Simulation summary

Compound; Symmetry; Case; Theory; Remark; Net moment [μB/atom]
Mn2CoZn; P4mm; at 2.5 GPa; LAK; -; 2.18
tetragonal Fe3InAl2; P4/mmm, no. 123; -; DFT-r2SCAN; -; 0.86
monoclinic Mn2HfGeN4; Cm, no. 8; -; DFT-PBEsol; not the ground state; 1.25
FeCo4Ge3; P4/mmm; -; DFT-r2SCAN; -; 0.99
Fe2Pt; Cmmm; -; vdW-DF2; -; 1.95
tetragonal HfCoNiSi2; I-4m2, no. 119; -; rVV10; -; 0.16
tetragonal Sr8CoIrAu2; I4/mmm, no. 139; -; DFT-HSE06; -; 0.16
cubic TiMn2Ga; Fm-3m, no. 225; -; DFT-r2SCAN; doubtful; 1.20